Task: estimate the r2SCAN result for a Ga atom (bonded to 4 O at 1.82 to 1.88 Å) (the higher in coupling of 2 such) in low-density a-InGaZnO$_{4}$ model with ρ = 4.75 g·cm⁻³ (melt-quench model no. 7, without defects) (remark: such values missed their lab check; a learned potential made the glass).
Answer: C_Q (e²qQ/h) of ⁷¹Ga 14.0 MHz and asymmetry η$_{Q}$ of the quadrupole coupling tensor 0.54